First-principles data

Crystal	Case	Method	Remark	Result
gaseous Ru(PF3)2	name: bis(trifluorophosphine)ruthenium	binary-encounter-Bethe (BEB) theory on G0W0 levels//ωB97X-D3(BJ)	not checked against measurements; a ground state's spin is unsure	maximum total electron ionization cross section σ_max 18.7 Å²; electron energy E_max at peak ionization cross section 96 eV
gaseous Cu(allyl)	name: (allyl)copper	binary-encounter-Bethe (BEB) theory on G0W0 levels//ωB97X-D3(BJ)	not checked against measurements	maximum total electron ionization cross section σ_max 12.4 Å²; electron energy E_max at peak ionization cross section 84 eV
gaseous RhH(CO)	name: carbonylhydridorhodium	binary-encounter-Bethe (BEB) theory on G0W0 levels//ωB97X-D3(BJ)	not checked against measurements	maximum total electron ionization cross section σ_max 10.8 Å²; electron energy E_max at peak ionization cross section 78 eV
gaseous SiH3Ph	name: phenylsilane	binary-encounter-Bethe (BEB) theory on G0W0 levels//ωB97X-D3(BJ)	this method missed its lab check	maximum total electron ionization cross section σ_max 18.4 Å²
gaseous SiH2(NCMe)	name: (acetonitrile)dihydridosilicon	binary-encounter-Bethe (BEB) theory on Hartree-Fock orbitals with an ωB97M-V threshold	this method missed its lab check	maximum total electron ionization cross section σ_max 11.0 Å²
gaseous TeMeBr	name: bromo(methyl)tellurium	binary-encounter-Bethe (BEB) theory on Hartree-Fock orbitals with an ωB97M-V threshold	this method missed its lab check	maximum total electron ionization cross section σ_max 12.2 Å²
gaseous Ti(C5Me5)H3	name: trihydrido(pentamethylcyclopentadienyl)titanium	binary-encounter-Bethe (BEB) theory on G0W0 levels//ωB97X-D3(BJ)	not checked against measurements	maximum total electron ionization cross section σ_max 31.8 Å²; electron energy E_max at peak ionization cross section 72 eV
gaseous GaCl2(StBu)	name: (tert-butanethiolato)dichlorogallium	binary-encounter-Bethe (BEB) theory on G0W0 levels//ωB97X-D3(BJ)	this method missed its lab check	maximum total electron ionization cross section σ_max 24.4 Å²
gaseous MoHCl2	name: dichlorohydridomolybdenum	binary-encounter-Bethe (BEB) theory on G0W0 levels//ωB97X-D3(BJ)	not checked against measurements	maximum total electron ionization cross section σ_max 12.7 Å²; electron energy E_max at peak ionization cross section 68 eV
gaseous AlH2(hmds)	name: (bis(trimethylsilyl)amido)dihydridoaluminium	binary-encounter-Bethe (BEB) theory on G0W0 levels//ωB97X-D3(BJ)	this method missed its lab check	maximum total electron ionization cross section σ_max 32.1 Å²
gaseous GeCl	name: chlorogermylidyne radical	binary-encounter-Bethe (BEB) theory on G0W0 levels//ωB97X-D3(BJ)	this method missed its lab check	maximum total electron ionization cross section σ_max 7.74 Å²
gaseous LaCp2H	name: bis(cyclopentadienyl)hydridolanthanum	binary-encounter-Bethe (BEB) theory on G0W0 levels//ωB97X-D3(BJ)	not checked against measurements	maximum total electron ionization cross section σ_max 31.3 Å²; electron energy E_max at peak ionization cross section 68 eV
gaseous MoHF4	name: tetrafluorohydridomolybdenum	binary-encounter-Bethe (BEB) theory on G0W0 levels//ωB97X-D3(BJ)	not checked against measurements	maximum total electron ionization cross section σ_max 9.38 Å²; electron energy E_max at peak ionization cross section 110 eV
gaseous AsH2(CF3)	name: (trifluoromethyl)arsine	binary-encounter-Bethe (BEB) theory on Hartree-Fock orbitals with an ωB97M-V threshold	this method missed its lab check	maximum total electron ionization cross section σ_max 8.07 Å²
gaseous Hf(OiPr)3	name: triisopropoxohafnium	binary-encounter-Bethe (BEB) theory on G0W0 levels//ωB97X-D3(BJ)	not checked against measurements	maximum total electron ionization cross section σ_max 37.2 Å²; electron energy E_max at peak ionization cross section 75 eV
gaseous MoHF	name: fluorohydridomolybdenum	binary-encounter-Bethe (BEB) theory on G0W0 levels//ωB97X-D3(BJ)	not checked against measurements	maximum total electron ionization cross section σ_max 7.59 Å²; electron energy E_max at peak ionization cross section 78 eV
gaseous ReO3(OH)	name: hydroxotrioxorhenium	binary-encounter-Bethe (BEB) theory on G0W0 levels//ωB97X-D3(BJ)	not checked against measurements	maximum total electron ionization cross section σ_max 10.6 Å²; electron energy E_max at peak ionization cross section 96 eV
gaseous GeMe3(OAc)	name: (acetato)trimethylgermane	binary-encounter-Bethe (BEB) theory on G0W0 levels//ωB97X-D3(BJ)	this method missed its lab check	maximum total electron ionization cross section σ_max 20.9 Å²
gaseous Cu(nacnac)(OH2)	name: aqua(N,N'-dimethyl-2,4-pentanediiminato)copper	binary-encounter-Bethe (BEB) theory on G0W0 levels//ωB97X-D3(BJ)	not checked against measurements	maximum total electron ionization cross section σ_max 32.5 Å²; electron energy E_max at peak ionization cross section 80 eV
gaseous Ga(SiH3)2	name: bis(silyl)gallium	binary-encounter-Bethe (BEB) theory on Hartree-Fock orbitals with an ωB97M-V threshold	this method missed its lab check	maximum total electron ionization cross section σ_max 12.6 Å²
gaseous ZrCl3(hfac)	name: trichloro(hexafluoroacetylacetonato)zirconium	binary-encounter-Bethe (BEB) theory on Hartree-Fock orbitals with an ωB97M-V threshold	not checked against measurements	maximum total electron ionization cross section σ_max 25.9 Å²; electron energy E_max at peak ionization cross section 96 eV
gaseous SnMe3(SiCl3)	name: trimethyl(trichlorosilyl)tin	binary-encounter-Bethe (BEB) theory on Hartree-Fock orbitals with an ωB97M-V threshold	this method missed its lab check	maximum total electron ionization cross section σ_max 24.1 Å²
gaseous Ge(OH)(iPr-amd)	name: (N,N'-diisopropylacetamidinato)(hydroxo)germanium	binary-encounter-Bethe (BEB) theory on Hartree-Fock orbitals with an ωB97M-V threshold	this method missed its lab check	maximum total electron ionization cross section σ_max 28.7 Å²
gaseous Sn(NCO)4	name: tetrakis(isocyanato)tin	binary-encounter-Bethe (BEB) theory on G0W0 levels//ωB97X-D3(BJ)	this method missed its lab check	maximum total electron ionization cross section σ_max 20.3 Å²
gaseous WF6(SMe2)	name: (dimethyl sulfide)hexafluorotungsten	binary-encounter-Bethe (BEB) theory on G0W0 levels//ωB97X-D3(BJ)	not checked against measurements	maximum total electron ionization cross section σ_max 20.3 Å²; electron energy E_max at peak ionization cross section 97 eV
gaseous VO(OEt)3	name: triethoxooxovanadium	binary-encounter-Bethe (BEB) theory on Hartree-Fock orbitals with an ωB97M-V threshold	not checked against measurements	maximum total electron ionization cross section σ_max 23.7 Å²; electron energy E_max at peak ionization cross section 87 eV
gaseous SeH(tBu)	name: (tert-butyl)hydridoselenium	binary-encounter-Bethe (BEB) theory on Hartree-Fock orbitals with an ωB97M-V threshold	this method missed its lab check	maximum total electron ionization cross section σ_max 15.2 Å²
gaseous Ga(O)H	name: hydridooxogallium	binary-encounter-Bethe (BEB) theory on Hartree-Fock orbitals with an ωB97M-V threshold	this method missed its lab check	maximum total electron ionization cross section σ_max 5.38 Å²
gaseous Te(NCO)2	name: bis(isocyanato)tellurium	binary-encounter-Bethe (BEB) theory on G0W0 levels//ωB97X-D3(BJ)	this method missed its lab check	maximum total electron ionization cross section σ_max 13.7 Å²
gaseous WO2(OH)(OtBu)	name: (tert-butoxo)(hydroxo)dioxotungsten	binary-encounter-Bethe (BEB) theory on G0W0 levels//ωB97X-D3(BJ)	not checked against measurements	maximum total electron ionization cross section σ_max 22.2 Å²; electron energy E_max at peak ionization cross section 84 eV
gaseous Zn(SiH3)2	name: bis(silyl)zinc	binary-encounter-Bethe (BEB) theory on Hartree-Fock orbitals with an ωB97M-V threshold	this method missed its lab check	maximum total electron ionization cross section σ_max 12.1 Å²
gaseous [MgF2]2	name: magnesium difluoride dimer	binary-encounter-Bethe (BEB) theory on G0W0 levels//ωB97X-D3(BJ)	this method missed its lab check	maximum total electron ionization cross section σ_max 8.62 Å²